Computed values

single Ir adatom at a B-type step on Ir(111) with Al in every other edge site by transition-state theory on RPBE with r²SCAN+rVV10's prefactor (remark: the same calculation in r2SCAN+rVV10 missed its lab check on barriers; the adatom is metastable, as it's lower once it enters or rearranges the surface; the added element's arrangement is assumed) → terrace hopping rate per path at 25 °C 1.1e+07 s⁻¹, terrace hopping rate per path at 100 °C 1.3e+08 s⁻¹, terrace hopping rate per path at 250 °C 2.1e+09 s⁻¹, terrace hopping rate per path at 400 °C 1e+10 s⁻¹
a single Ag adatom at an A step (with a square microfacet) of Rh(111) by transition-state theory on r²SCAN+rVV10 with PBEsol's prefactor (remark: this method missed its lab check on barriers; the slab's magnetism may be an artefact; only a scale, as the barrier is under 3 kT) → terrace hopping rate per path at 100 °C 8.4e+10 s⁻¹, terrace hopping rate per path at 250 °C 1.8e+11 s⁻¹, terrace hopping rate per path at 400 °C 2.9e+11 s⁻¹
single Pt adatom at an A step (with a square microfacet) of Zr(0001) by transition-state theory on RPBE with PBEsol's prefactor (remark: the same calculation in r2SCAN+rVV10 missed its lab check on barriers; the program warned about an electronic state; the slab's magnetism may be an artefact) → terrace hopping rate per path at 25 °C 7.4e+06 s⁻¹, terrace hopping rate per path at 100 °C 9.3e+07 s⁻¹, terrace hopping rate per path at 250 °C 1.7e+09 s⁻¹, terrace hopping rate per path at 400 °C 8.3e+09 s⁻¹
adsorbed Nb monomer at a type-B step (triangular microfacet) on Zn(0001) by transition-state theory on r²SCAN+rVV10 (remark: this method missed its lab check on barriers; the prefactor is assumed, and may be tenfold off) → terrace hopping rate per path at 25 °C 3.7 s⁻¹, terrace hopping rate per path at 100 °C 1300 s⁻¹, terrace hopping rate per path at 250 °C 1.2e+06 s⁻¹, terrace hopping rate per path at 400 °C 5.4e+07 s⁻¹
single Pd adatom at an A step (with a square microfacet) of Os(0001) by transition-state theory on r²SCAN+rVV10 (remark: this method missed its lab check on barriers) → terrace hopping rate per path at 25 °C 1.5e+08 s⁻¹, terrace hopping rate per path at 100 °C 1e+09 s⁻¹, terrace hopping rate per path at 250 °C 9.1e+09 s⁻¹, terrace hopping rate per path at 400 °C 3.1e+10 s⁻¹
single Mo adatom at a B step (with a triangular microfacet) of fcc Co(111) by transition-state theory on RPBE (remark: the same calculation in r2SCAN+rVV10 missed its lab check on barriers; the adatom is metastable, as it's lower once it enters or rearranges the surface; functionals disagree on its spin) → terrace hopping rate per path at 25 °C 8.1e+06 s⁻¹, terrace hopping rate per path at 100 °C 1.1e+08 s⁻¹, terrace hopping rate per path at 250 °C 2.1e+09 s⁻¹, terrace hopping rate per path at 400 °C 1.1e+10 s⁻¹
single Nb adatom at an A step (with a square microfacet) of Pd(111) by transition-state theory on PBEsol (remark: the same calculation in r2SCAN+rVV10 missed its lab check on barriers; the adatom is metastable, as it's lower once it enters or rearranges the surface; the prefactor is assumed, and may be tenfold off; only a scale, as the barrier is under 3 kT) → terrace hopping rate per path at 25 °C 2.5e+11 s⁻¹, terrace hopping rate per path at 100 °C 4.4e+11 s⁻¹, terrace hopping rate per path at 250 °C 8.3e+11 s⁻¹, terrace hopping rate per path at 400 °C 1.2e+12 s⁻¹
single Al adatom at an A step (with a square microfacet) of Re(0001) by transition-state theory on PBEsol with r²SCAN+rVV10's prefactor (remark: the same calculation in r2SCAN+rVV10 missed its lab check on barriers; only a scale, as the barrier is under 3 kT) → terrace hopping rate per path at 250 °C 2.4e+11 s⁻¹, terrace hopping rate per path at 400 °C 4.3e+11 s⁻¹